{"formula": "*CH3CHC(O)CHC + *O → *CH2CHC(O)CHC + *OH on Ru(0001)", "xc": "r2SCAN+rVV10//rev-vdW-DF2", "remark": "the same calculation in rev-vdW-DF2 missed its lab check", "barrier height from the separately adsorbed reactants [eV]": 1.62}
{"formula": "*NH3 + *F → *NH2 + *HF on Rh(111)", "xc": "r2SCAN+rVV10//rev-vdW-DF2", "remark": "the same calculation in rev-vdW-DF2 missed its lab check; a lower minimum lies just before the saddle; the slab's lower magnetic state isn't used", "barrier height from the separately adsorbed reactants [eV]": 0.77}
{"formula": "*CH3C(C)O + *O → *CH2C(C)O + *OH on Mo(110)", "xc": "r2SCAN+rVV10//rev-vdW-DF2", "remark": "the same calculation in rev-vdW-DF2 missed its lab check", "barrier height from the separately adsorbed reactants [eV]": 1.52}
{"formula": "*CH2CHCCH2 + *O → *CH2CHCCH + *OH on Ir(211)", "xc": "RPBE//rev-vdW-DF2", "remark": "a much lower path may exist", "barrier height from the separately adsorbed reactants [eV]": 2.15}